{"formula": "tetragonal ordered Zr0.5Ti0.5O2", "sg": "I-4m2, #119", "xc": "r²SCAN", "electron effective mass [m_e]": 0.81}
{"formula": "ZrSn2N4", "sg": "Pm", "xc": "r²SCAN", "electron effective mass [m_e]": 0.26}
{"formula": "GeO", "sg": "Cmc21", "xc": "rev-vdW-DF2", "electron effective mass [m_e]": 0.38}
{"formula": "tetragonal Al2YLaO6", "sg": "P4/mmm, #123", "xc": "PBE", "electron effective mass [m_e]": 0.52}
{"formula": "rhombohedral ordered ScIn0.5Ga0.5S3", "sg": "R3, #146", "xc": "PBEsol", "electron effective mass [m_e]": 0.54}
{"formula": "SnO2 (tin(IV) oxide)", "case": "sheet, +2% uniaxial strain in its plane, at right angles to a shortest lattice vector, other dimensions held", "xc": "PBE", "electron effective mass [m_e]": 0.35}
{"formula": "AuLiI2", "sg": "R3m", "xc": "PBEsol", "electron effective mass [m_e]": 0.09}
{"formula": "monoclinic ordered GeS0.5Se0.25Te0.25", "sg": "Pm, #6", "xc": "rev-vdW-DF2", "remark": "doubtful", "electron effective mass [m_e]": 0.33}